SSiTe (#24) by SevenNet-l3i5 (machine-learned potential) → formation energy -0.32 eV per atom
SnSi2Ge3 (Cm) by PET-OMat-S (machine-learned potential) → formation energy 0.06 eV per atom
ordered Ga0.5Al0.5P (#8) by SevenNet-l3i5 (machine-learned potential) → formation energy -0.54 eV per atom
AlAs2Ga3PSb (#6) by PW91 → formation energy -0.34 eV per atom
PTe3Zn (#12) by PET-OMat-S+D3(BJ) (machine-learned potential) → formation energy -0.02 eV per atom
KNa2S4Sb (#121) by DFT-PBE → formation energy -0.82 eV per atom
MgZnO2 (C2/m) by DFT-PBE → formation energy -2.01 eV per atom
intermetallic Hf6In5 (#194) by SevenNet-0 (machine-learned potential) → formation energy -0.13 eV per atom